Simulation summary

We ran r2SCAN on C-segregated Rh(111)/TiN(001) coincidence interface (ground-state interstitial site, one solute per 1.00 nm² of interface, 16:11 surface-cell match, rotation angle 4.3°, TiN under 2.4% and -0.8% in-plane strain) (remark: not checked against measurements; an idealized interface, with no sites tried inside the TiN) and found that its segregation energy from an interstitial site in bulk Rh (negative if bound) is -0.53 eV. When the reaction C4H10N* + H2O → BuNH2 + OH* at a full inhibitor layer of butylamine (bound by BuNH2 + OH* → C4H10N* + H2O; 4.2 per nm²) on amorphous HfO2 with 6.7 OH per nm² (1.19 nm² cell) is calculated with r²SCAN+rVV10 (remark: one patch of a glass that a learned potential made), the length of the new O-Hf bond in the product is 2.22 Å. We ran r2SCAN on N on O's site in amorphous In-Ga-Zn oxide (In:Ga:Zn = 1:3:2) (at an O site originally bonded to Ga at 1.86 Å, Ga at 1.89 Å, In at 2.19 Å) (remark: a learned potential made the glass; not checked against measurements, and a related check on crystals missed; a single hole may be bound too weakly; one site in one model) and found that its transition level below conduction band (0/-1) is 1.33 eV and its transition level above valence band (0/-1) is 0.30 eV. When one H2O molecule in densified form of amorphous SiO2 (static geometry at the minimum-energy site of one simulation cell, centre 2.74 Å from the closest atom of the guest-free glass, closest contact H···O = 2.10 Å) is calculated with r²SCAN+rVV10 (remark: the glass is a bond-switching model), the Bader charge of the molecule is 0.00 e, the longest bond length in the molecule is 0.969 Å, the largest displacement of an atom of the glass is 0.13 Å and the strain energy of the glass is 0.07 eV.